DFT results

the 4H polytype of SiC containing 10^20.1 Al dopant atoms/cm³ after 2200 °C growth in a 10^−1 bar hydrogen ambient with anion share 1 followed by annealing at 1200 °C was studied in VASP (PBEsol with hybrid band edges) (remark: hydrogen from H2 or its compound with the anion, whichever gives it the lower chemical potential), where its log10 of the free hole concentration p in cm⁻³ equals 17.72, its acceptor ionisation energy equals 0.354 eV, its log10 concentration at the solubility limit (at./cm³) equals 20.36 and its solute supersaturation Δμ equals -0.206 eV. SnS:Na (N_Na = 10^20 cm⁻³, T_growth = 700 °C, anion share = 1) was studied in our DFT code (r2SCAN), where its log10 of the free hole concentration p in cm⁻³ equals 20.45, its log10 concentration at the solubility limit (at./cm³) equals 20.73 and its solute supersaturation Δμ equals -0.263 eV. ZnTe, doped with 10^20.15 cm⁻³ As, grown at 1000 °C with anion share 0.2 and 10^−1 bar of hydrogen, annealed at 450 °C was studied in our DFT code (r2SCAN), where its log10 of the free hole concentration p in cm⁻³ equals 20.15, its log10 concentration at the solubility limit (at./cm³) equals 20.50 and its solute supersaturation Δμ equals -0.220 eV. Within HSE06 defect energies in mass action, WSe2, doped with 10^20.65 cm⁻³ Nb, grown at 1100 °C with anion share 0.55 and 10^−3 bar of hydrogen, annealed at 775 °C is found to have a log10 of the free hole concentration p in cm⁻³ of 20.65, a log10 concentration at the solubility limit (at./cm³) of 21.03 and a solute supersaturation Δμ of -0.260 eV. Ge grown at 750 °C and doped with Ga to 10^20.3 cm⁻³ was studied in VASP (PBEsol with hybrid band edges), where its log10 of the free hole concentration p in cm⁻³ equals 20.30. Within VASP (PBEsol with hybrid band edges), zinc-doped GaAs with a dopant concentration of 10^19.65 cm⁻³, annealed at 400 °C after growth at 900 °C, an anion share of 0.5 and a hydrogen partial pressure of 10^−1 bar is found to have a log10 of the free hole concentration p in cm⁻³ of 19.65, a base-10 logarithm of the compensating charge per cubic centimeter of 17.1, a log10 concentration at the solubility limit (at./cm³) of 20.10 and a solute supersaturation Δμ of -0.203 eV. aluminum-doped zinc-blende SiC (N_Al = 10^18.7 cm⁻³, T_growth = 1600 °C, anion share = 1) was studied in VASP (PBEsol), where its log10 of the free hole concentration p in cm⁻³ equals 18.55, its base-10 logarithm of the compensating charge per cubic centimeter equals 14.19 and its solute supersaturation Δμ equals -0.640 eV. GaAs:Be (N_Be = 10^17.6 cm⁻³, T_growth = 600 °C, anion share = 1) was studied in VASP (PBEsol with hybrid band edges), where its log10 of the free hole concentration p in cm⁻³ equals 17.54 and its solute supersaturation Δμ equals -0.599 eV. GaAs, doped with 10^19.3 cm⁻³ Mg, grown at 1000 °C with anion share 0.65 was studied in VASP (PBEsol with hybrid band edges), where its log10 of the free hole concentration p in cm⁻³ equals 19.28, its acceptor ionisation energy equals 0.0203 eV, its log10 concentration at the solubility limit (at./cm³) equals 19.25 and its solute supersaturation Δμ equals 0.0218 eV. Within our DFT code (r2SCAN), beryllium-doped GaP with a dopant concentration of 10^19.3 cm⁻³, annealed at 475 °C after growth at 1000 °C, an anion share of 0.35 and a hydrogen partial pressure of 10^−1 bar is found to have a log10 of the free hole concentration p in cm⁻³ of 19.30 and a solute supersaturation Δμ of -0.486 eV. WS2:As (N_As = 10^19 cm⁻³, T_growth = 900 °C, anion share = 0.1) was studied in HSE06 defect energies in mass action, where its log10 of the free hole concentration p in cm⁻³ equals 17.96 and its solute supersaturation Δμ equals -0.0276 eV. Within our DFT code (r2SCAN), CuGaSe2 containing 10^20.2 Be atoms/cm³, grown at 950 °C, anion richness 0 (0 = anion-poor, 1 = anion-rich) and copper share 0.4 is found to have a log10 of the free hole concentration p in cm⁻³ of 20.49, an acceptor ionisation energy of 0.0408 eV and a solute supersaturation Δμ of -0.250 eV.